DFT results

Q: What does ωB97X-D3(BJ) give for gaseous Ti(NMe2)3(OSiH3)⁺ (doublet, cation of: tris(dimethylamido)(siloxo)titanium)?
A: The shortest Ti-N distance (center to ligand) is 1.844 Å, the longest Ti-N distance (center to ligand) is 2.091 Å, the Ti-O distance is 1.781 Å, the smallest N-Ti-N angle is 100 degrees, the largest N-Ti-N angle is 116 degrees and the smallest N-Ti-O angle is 105 degrees.